Q: What does r²SCAN give for Lu5Se4 (R-3m)?
A: The largest atom-resolved magnetic moment is 0.06 μB, the saturation magnetisation μ_0M_s is 0.02 T and the magnitude of the spin polarisation of the Fermi-level density of states is 1 %.